Calculated properties

Within HSE06 hybrid DFT, Mg on Zr's site next to Si on Zr's site in monoclinic ZrO2 [P21/c] (charge -1, spin 1/2, about C1 symmetry, nucleus: Zr with 7 O at 2.04 to 2.30 Å, 2.15 Å from the atom with the most spin) (remark: this charge is never the stable one) is found to have a ⁹¹Zr quadrupole coupling constant CQ of -16.1 MHz, an EFG asymmetry parameter η of 0.55, a spin-up minus spin-down electron count in the atom's Voronoi cell of -0.010 electrons, a s contribution to the site's PAW-sphere spin magnetisation of -0.002 electrons and an integrated d spin density inside the atomic PAW sphere of -0.009 electrons.